Simulation summary

Calculations on InGeTe [R3̄m] with DFT-HSE06 yield an energy of formation of -0.27 eV per atom.
With DFT-PBEsol, we obtain for Ga₆Co₅ [Immm] an energy of formation of -0.33 eV per atom.
With DFT-r2SCAN, we obtain for ScPtIn [P-62m] an energy of formation of -1.03 eV per atom.
Calculations on lead diselenide (PbSe₂) [R3̄m] with r2SCAN+rVV10 yield an energy of formation of -0.15 eV per atom.
With r2SCAN+rVV10, we obtain for zinc tetraphosphide (ZnP₄) [P4₁2₁2] an energy of formation of -0.15 eV per atom.
With r2SCAN+rVV10, we obtain for Ge₂SiAs₃ [P3̄m1] an energy of formation of 0.13 eV per atom.
With DFT-r2SCAN, we obtain for austenitic GaFeNi₂ an energy of formation of -0.23 eV per atom.
Calculations on double perovskite Ba2ScTaO6 [Fm-3m] with DFT-r2SCAN yield an energy of formation of -3.50 eV per atom.
With DFT-r2SCAN, we obtain for ZrY₂O₅ [Cmcm] an energy of formation of -3.80 eV per atom.
With DFT-r2SCAN, we obtain for Sc₃SeS₂ [P3̄m1] an energy of formation of -2.01 eV per atom.
With DFT-r2SCAN, we obtain for FeZnLa₂O₆ [R3̄] an energy of formation of -2.69 eV per atom.
Calculations on indium monoxide (InO) [I4/mmm] with HSEsol yield an energy of formation of -1.42 eV per atom.
Calculations on Dy4GaS2 [Cmcm] with DFT-r2SCAN yield an energy of formation of -1.55 eV per atom.
Calculations on WZ gallium arsenide with DFT-r2SCAN yield an energy of formation of -0.44 eV per atom. In the lab, GaAs (F-43m) shows a formation enthalpy of -71 kJ/mol, or -0.368 eV/atom (298 K).
Calculations on SnHf₃O₈ [P1] with r2SCAN+rVV10 yield an energy of formation of -3.35 eV per atom.
Calculations on double perovskite TaLa₂NaO₆ with DFT-HSE06 yield an energy of formation of -3.19 eV per atom.